DFT results

a mean-field microkinetic model on RPBE//rev-vdW-DF2 (worse than guessing on published processes) gives AB-type thermal ALD of Mo on Mo(110) (A = MoCl5, B = 1,3-cyclohexadiene) (doses: 10 Pa for 2 s then 100 Pa for 10 s, with 5 s purges, chd: 1,3-cyclohexadiene) (remark: this model missed its lab check; etching; that may be false, as this functional puts deposition too far uphill; etching may be this functional's error) a net Mo growth per cycle at 400 °C of -0.32 atoms/nm².